Crystal & Case & Method & Remark & Result \\
\hline
the reaction Ir(cyclo[CCHCHCHCH])(C2H4)2* → Ir(C2H4)2* + cyclo[CCHCHCHCH]* on Ir(111) & - & r²SCAN+rVV10//rev-vdW-DF2 & this method puts whole depositions too far uphill & reaction energy for separately adsorbed reactants and products 0.50 eV \\
clean Rh(111) surface & reaction HfCl4 → HfCl3* + Cl*, 0.99 nm² cell & rev-vdW-DF2//r²SCAN+rVV10 & not checked against measurements; its electronic state is in doubt; r2SCAN+rVV10's magnetism here may be an artefact & reaction energy with the products still adsorbed, referenced to the separated reactants -2.04 eV \\
reaction cyclo[CCHCH2CHCHCHCHCH]* → CHCHCHCHCHCH2CHC* on Al-terminated θ-CuAl2(001) & - & r²SCAN+rVV10//rev-vdW-DF2 & not checked against measurements & reaction energy for separately adsorbed reactants and products -0.64 eV \\
dissociation of adsorbed Al(CH$_{3}$)F$_{2}$ into adsorbed Al(CH$_{3}$)F and F on W(110) & - & r²SCAN+rVV10//rev-vdW-DF2 & this method puts whole depositions too far uphill & reaction energy for separately adsorbed reactants and products 0.54 eV \\
cyclo[CH(SiI$_{2}$)CHCHCHCH](a) → cyclo[CH(SiI)CHCHCHCH](a) + I(a) step on a NiSi$_{2}$(111) slab with Si termination & - & r²SCAN+rVV10//rev-vdW-DF2 & not checked against measurements & reaction energy for separately adsorbed reactants and products -0.03 eV \\
reaction MoCl$_{5}$* + Al* → MoCl$_{4}$* + AlCl* on the Mo(321) surface & - & optB88-vdW//rev-vdW-DF2 & this method puts whole depositions too far uphill & reaction energy for separately adsorbed reactants and products -0.76 eV \\
the reaction CF4* → CF3* + F* on Ru(0001) & - & rev-vdW-DF2 & not checked against measurements & reaction energy for separately adsorbed reactants and products -0.64 eV \\
TiN(111), with a full layer of O in the places of the next N, and H on one O in three & reaction O-H* + HfI4 → O-HfI3* + HI, 0.93 nm² cell & optB88-vdW//r²SCAN+rVV10 & not checked against measurements & reaction energy with the products still adsorbed, referenced to the separated reactants -1.21 eV; ΔE$_{r}$ for non-interacting reactants going to non-interacting products -0.77 eV; by-product desorption energy 0.44 eV \\
hydroxylated monoclinic HfO2(001), with 7.6 bridging OH per nm² & reaction O-H* + WF6 → O-WF5* + HF (first ligand exchange), 1.06 nm² cell & HSE06-D3(BJ)//r²SCAN+rVV10 & not checked against measurements; other bonds change too & final-state energy with the by-product desorbed, referenced to the isolated reactants -1.76 eV; reaction energy from isolated reactants to adsorbed products (before desorption) -0.72 eV \\
C$_{2}$H$_{2}$* → 2 CH* on Si-terminated NbSi$_{2}$(10-12) & - & r²SCAN+rVV10//rev-vdW-DF2 & not checked against measurements & reaction energy for separately adsorbed reactants and products -0.37 eV \\
TiI$_{2}$(a) → TiI(a) + I(a) on the Al-terminated (110) face of Al$_{3}$Ti & - & rev-vdW-DF2 & this method puts whole depositions too far uphill & reaction energy for separately adsorbed reactants and products 0.56 eV \\
hydrogenated amorphous silicon carbonitride (SiCN:H) with 39% H (modelled as Si36N22C28H54) & reaction Si-CH3 + NH3 → Si-NH2 + CH4 of one molecule with one Si-CH3 bond, at one 1.87 Å bond picked as typical, with the attacked Si bonded to 2 N and 2 C, and the leaving C to 3 H and 1 Si at angles of 107°, 111° and 115° to the bond & r²SCAN+rVV10 & this method missed its lab check on reaction energies; the glass is a bond-switching model & reaction energy ΔE (from the isolated molecule and bare glass, byproduct released as gas, negative if favorable) -0.73 eV \\
fragmentation of adsorbed SiClOH into OH and SiCl adspecies on Si-terminated t-MoSi$_{2}$(112) & - & rev-vdW-DF2 & not checked against measurements; the surface itself rearranges & reaction energy for separately adsorbed reactants and products -0.17 eV \\
reaction Ni(acac)* → Ni(CH3C(O)CHC(CH2)O)* + H* on Ni/Si-terminated NiSi(111) & acac: acetylacetonate & RPBE//rev-vdW-DF2 & this method puts whole depositions too far uphill & reaction energy for separately adsorbed reactants and products -0.11 eV \\
the reaction Al(CH3)Br* → Al(CH3)* + Br* on Al-terminated Al3Ta(110) & - & rev-vdW-DF2 & this method puts whole depositions too far uphill & reaction energy for separately adsorbed reactants and products 0.41 eV \\
amorphous MoO3 with 4.1 OH per nm² (a model of molybdenum's native oxide) & reaction O-H* + HfCp2Cl2 → O-Hf(C5H5)2Cl* + HCl (HfCp2Cl2 = dichlorobis(cyclopentadienyl)hafnium), 1.46 nm² cell & HSE06-D3(BJ)//r²SCAN+rVV10 & not checked against measurements; one patch of a glass that a learned potential made & ΔE$_{r}$ for non-interacting reactants going to non-interacting products -0.34 eV \\
reaction CH4* → CH3* + H* on Si-terminated ZrSi2(021) (axes c < a < b) & - & r²SCAN+rVV10//rev-vdW-DF2 & not checked against measurements & reaction energy for separately adsorbed reactants and products -0.98 eV \\
H transfer from adsorbed NH$_{3}$ to adsorbed acac, giving Hacac* + NH$_{2}$*, on Ni(111) & Hacac: acetylacetone (enol), acac: acetylacetonate & rev-vdW-DF2 & not checked against measurements & reaction energy for separately adsorbed reactants and products 0.49 eV \\
clean GaN(10-10) & reaction Ge (adatom) + Ga (top layer) → Ge (top layer) + Ga (adatom) (an adatom's exchange into the top layer), 1.32 nm² cell & RPBE//r²SCAN+rVV10 & not checked against measurements & energy change of the reaction -0.62 eV \\
organosilicate glass (SiCOH) with one methyl group to each Si (modelled as Si22C22O33H66) & reaction Si-O + H2 → Si-H + H-O of one molecule with one Si-O bond, lowest found in a search over such bonds & PBE0-D3(BJ) on r²SCAN+rVV10 geometries & the same calculation in r2SCAN+rVV10 missed its lab check on reaction energies; the glass is a bond-switching model & energy change on reaction, starting from the free gas and the gas-free glass (negative when favoured) 0.71 eV \\
As$_{2}$Se$_{3}$ with an amorphous structure & reaction As-As + H2O → As-OH + H-As of one molecule with one As-As bond, at one 2.55 Å bond picked as typical, with the attacked As bonded to 2 Se and 1 As, and the leaving As to 2 Se and 1 As at angles of 101° and 103° to the bond & r²SCAN+rVV10 & this method missed its lab check on reaction energies; a learned potential made the glass; the attacked bond doesn't fully break & energy change on reaction, starting from the free gas and the gas-free glass (negative when favoured) 1.10 eV \\
AlN(0001) with 0.75 ML NH$_{2}$ + 0.25 ML NH$_{3}$ on the surface Al atoms & reaction N-H* + MoOF4 → N-MoOF3* + HF, 1.00 nm² cell & HSE06-D3(BJ)//r²SCAN+rVV10 & not checked against measurements; other bonds change too; the polar slab has an unscreened field & reaction energy with the products still adsorbed, referenced to the separated reactants -1.62 eV; ΔE$_{r}$ for non-interacting reactants going to non-interacting products -0.98 eV; by-product desorption energy 0.64 eV \\
the reaction SiClCH3* → SiCH3* + Cl* on Si-terminated IrSi(011) (axes b < a < c) & - & RPBE//rev-vdW-DF2 & not checked against measurements & reaction energy for separately adsorbed reactants and products -0.20 eV \\
amorphous Si3N4 with 4.3 NH2 and 4.3 NH per nm² & reaction [C2H4S2]H* + HfCl4 → [C2H4S2]HfCl3* + HCl at a full inhibitor layer of 1,2-ethanedithiol (bound by ethanedithiol + NH2* → C2H5S2* + NH3; 3.4 per nm²), less one molecule per cell,, 1.16 nm² cell & r²SCAN+rVV10 & not checked against measurements; its edge-sharing tetrahedra may be unusually reactive; one patch of a glass that a learned potential made; the reference layer relaxed to a lower form; the slab has a lower form & reaction energy with the products still adsorbed, referenced to the separated reactants -0.15 eV; ΔE$_{r}$ for non-interacting reactants going to non-interacting products 0.44 eV \\